Within HSE06 at r2SCAN's lattice, the complex formed by a vacant Si site and an interstitial H atom (Va<sub>Si</sub>–H<sub>i</sub>) in 4H-carborundum (P6<sub>3</sub>mc) (4H polytype, charge -2, C1 but nearly Cs symmetry) is found to have a bond length r(H–C) in the defect centre of 1.101 Å.